Calculated properties

zinc-blende AlP (space group F-43m, cubic), substitutional yttrium on the aluminum site (Y_Al) by DFT-HSE06 (remark: this charge state isn't settled) → distance from the Y atom to its nearest neighbour, P (charge +1) 2.64 Å, displacement of the Y atom from the lattice site (charge +1) 0.57 Å, distance from the Y atom to its nearest neighbour, P (charge 0) 2.59 Å, displacement of the Y atom from the lattice site (charge 0) 0.15 Å